Simulation summary

r²SCAN predicts that a (1 0 1)-oriented surface of Sr20Ge11 (Amm2) has a r²SCAN adsorption energy E_ads of molecularly adsorbed CH4 of -0.16 eV.
r²SCAN gives a (11-21)-oriented surface of ScPtIn (P-62m) a r²SCAN adsorption energy E_ads of molecularly adsorbed CH4 of -0.20 eV.
r²SCAN gives the (100) surface of Sr11Ta3O18 (C2/c) a r²SCAN adsorption energy E_ads of molecularly adsorbed CH4 of -0.20 eV.
r²SCAN gives the (01-12) surface of Nd4O5Se (P-3m1) a r²SCAN adsorption energy E_ads of molecularly adsorbed CH4 of -0.20 eV.
r²SCAN gives a (2 1 -1)-oriented surface of Ti5Re2O14 (P2_1/c) a r²SCAN adsorption energy E_ads of molecularly adsorbed CH4 of -0.43 eV.
r²SCAN predicts that a (11-212)-oriented surface of SrO (P6_3/mmc) has a r²SCAN adsorption energy E_ads of molecularly adsorbed CH4 of -0.20 eV.
r²SCAN predicts that a (0 0 1)-oriented surface of Ba5P3 (Pnma) has a r²SCAN adsorption energy E_ads of molecularly adsorbed CH4 of -0.13 eV.
r²SCAN gives the (100) surface of Sc5CoGa2 (Pbam) a r²SCAN adsorption energy E_ads of molecularly adsorbed CH4 of -0.19 eV.